First-principles data

HSE06 gives PbHg3S2Se2 in Pmm2 (Amm2 order) a ΔE relative to the Fmm2 configuration of 10.18 meV per atom.